Calculated properties

Q: What does HSE06 give for Sr2CrN3 (space group Cmcm)?
A: The maximum absolute local magnetic moment on Cr (atomic-sphere integration) is 0.42 μ_B.

Q: What does r2SCAN give for Ta3NiAl2N (space group Fd-3m)?
A: The CIELAB lightness L* is 76, the a* is 1, the CIELAB b* is 6 and the chroma (C*ab) is 6.

Task: estimate the r2SCAN+rVV10 shifted to the HSE06 gap result for VHSeS (space group R3m).
Answer: theoretical E_onset − Eg 0.99 eV, direct optical absorption onset E_onset at 10 μm⁻¹ 2.61 eV, coefficient of direct absorption for 589 nm light 0.00 per μm and ideal solar cell efficiency for a 0.5 μm thick absorber with direct absorption only 7.3 %

Task: estimate the r2SCAN result for Li2UZrO6 (space group R3).
Answer: theoretical SOC-corrected minimum direct gap 2.10 eV